Calculated properties

[PBEsol] SrMg5Te2Se4 (C2): directionally averaged hole effective mass (harmonic mean) = 0.341 mₑ, ΔH_mix relative to SrMg5Te6 (C2/m) and SrMg5Se6 (C2/m) = 22.79 meV per atom
[LDA] Sr2CaAsPO8 (R3m): directionally averaged hole effective mass (harmonic mean) = 2.215 mₑ
[PBEsol+D3] Rb2NaP (P63/mmc) (remark: doubtful: the gap is so narrow that the bands may be inverted): directionally averaged hole effective mass (harmonic mean) = 1.027 mₑ
[rev-vdW-DF2] Ac2SiBr2 (P-3m1) (remark: doubtful): directionally averaged hole effective mass (harmonic mean) = 0.529 mₑ
[PBEsol+D3] Ca4CuAg3Te4F4 (I-42m) (remark: doubtful): directionally averaged hole effective mass (harmonic mean) = 0.440 mₑ
[r2SCAN] CaBiSbO4 (C2/m): directionally averaged hole effective mass (harmonic mean) = 2.349 mₑ
[SCAN] Ca2TeCl2 (P-3m1) (remark: doubtful): directionally averaged hole effective mass (harmonic mean) = 0.644 mₑ
[LDA] MgGa2SeSTe2 (P1): directionally averaged hole effective mass (harmonic mean) = 0.724 mₑ
[PBEsol] Rb2TeO2F4 (I4/m) (remark: doubtful): directionally averaged hole effective mass (harmonic mean) = 6.483 mₑ
[PBEsol] Ca2Ti2S3O3 (Fmm2) (remark: doubtful): directionally averaged hole effective mass (harmonic mean) = 0.419 mₑ
[HSE06] BaBF5 (Amm2) (remark: doubtful): directionally averaged hole effective mass (harmonic mean) = 3.716 mₑ
[r2SCAN] Au4C6Se3S3 (P1) (remark: doubtful): directionally averaged hole effective mass (harmonic mean) = 0.264 mₑ
[AK13] Ag4Ga4Se3S5 (P1): directionally averaged hole effective mass (harmonic mean) = 0.781 mₑ
[SG4] Cs2AgBiCl6 (I4/m) (remark: doubtful): directionally averaged hole effective mass (harmonic mean) = 0.407 mₑ
[r2SCAN+D3(BJ)] H3OBr (R3m): directionally averaged hole effective mass (harmonic mean) = 1.336 mₑ
[BLYP] NaLi2Nb3Rh3In3 (Imm2) (remark: doubtful): directionally averaged hole effective mass (harmonic mean) = 0.284 mₑ
[vdW-DF-cx] Ga4TeSeS2, 2D form: directionally averaged hole effective mass (harmonic mean) = 0.224 mₑ
[vdW-DF3-opt1] Cu2HfSe2S (P2_1/m): directionally averaged hole effective mass (harmonic mean) = 0.367 mₑ
[r2SCAN] SrSe3 (P-42_1m): directionally averaged hole effective mass (harmonic mean) = 1.231 mₑ, median optical transition energy = 4.324 eV
[PBEsol] KNaGe2As2 (P3m1): directionally averaged hole effective mass (harmonic mean) = 0.272 mₑ, modulus of rigidity (Hill average) = 22.67 GPa, modulus of elasticity (Hill average) = 56.13 GPa, elastic tensor component C11 = 80.35 GPa, elastic tensor component C12 = 20.81 GPa
[r2SCAN] Ca3SiO4Br2 (P-1) (remark: doubtful): directionally averaged hole effective mass (harmonic mean) = 3.631 mₑ
[r2SCAN+rVV10] Sn2PtS6 (C2/m): directionally averaged hole effective mass (harmonic mean) = 0.842 mₑ
[r2SCAN+D3(BJ)+SOC] Sn4GeSSe9 (Cm): directionally averaged hole effective mass (harmonic mean) = 0.503 mₑ
[r2SCAN] Li8Be4SnGe3 (P-43m): directionally averaged hole effective mass (harmonic mean) = 0.108 mₑ, ΔH_mix relative to Li2BeSn (F-43m) and Li2BeGe (F-43m) = 10.54 meV per atom
[HLE17] Al5P3As2 (C2): directionally averaged hole effective mass (harmonic mean) = 0.368 mₑ
[LDA] 1T-HfS2 (P-3m1), 2D form, 3 layers: directionally averaged hole effective mass (harmonic mean) = 0.247 mₑ
[PBEsol+D3(BJ)] KNaCu2Te2 (P-3m1): directionally averaged hole effective mass (harmonic mean) = 0.159 mₑ
[r2SCAN] Na5AsO4Te (P4/nmm) (remark: doubtful): directionally averaged hole effective mass (harmonic mean) = 1.889 mₑ
[HSEsol] CsRbNbVN4 (F-43m) (remark: doubtful): directionally averaged hole effective mass (harmonic mean) = 0.378 mₑ
[SG4] Po2Bi2S (R-3m), sheet, 1 layer: directionally averaged hole effective mass (harmonic mean) = 0.311 mₑ
[PBEsol] BaCuPS4 (I-4) (remark: doubtful): directionally averaged hole effective mass (harmonic mean) = 3.288 mₑ
[HSE06] NaLi3Ca4Tl4Sn4 (P-43m) (remark: doubtful: the gap is so narrow that the bands may be inverted): directionally averaged hole effective mass (harmonic mean) = 0.069 mₑ